Calculated properties

Task: estimate the GGA-PBE result for HfSnTe4 (space group I-4) (+2.4% biaxial strain in the (001) plane).
Answer: V/N 41.9 A^3/atom

Task: estimate the PET-MAD-S 1.6 (machine-learned potential) result for Zn₃CdS₃Se (space group #38).
Answer: formation energy -0.90 eV atom⁻¹

Task: estimate the optB88-vdW result for SiSn (space group #51).
Answer: calculated band gap 0.00 eV

Q: What does r²SCAN give for Mn₃Ga (space group #223) (remark: doubtful)?
A: The formation energy is -0.04 eV atom⁻¹.